First-principles data

Crystal  Space group  System  Method  Remark  Defect formation energy [eV]
Ti5TaC5  P-1  neutral Ta interstitial, 33-atom cell, from the pure elements  MACE-MPA-0 (machine-learned potential)  -  5.18
Al5 As5 Ga1 P1  Pmm2  neutral V_As (site 2 of 5), relative to the pure elements, supercell of 24 atoms  LDA  doubtful: it includes the strain energy of another functional's geometry  3.61
Al1 H6 Li1 Rb2  P-3m1  neutral Fᵢ, relative to the pure elements, supercell of 60 atoms  PBEsol  -  -3.17
As2 Ga4 N1 P1  P-4m2  neutral Nᵢ, relative to the pure elements, supercell of 32 atoms  HSE06  -  0.39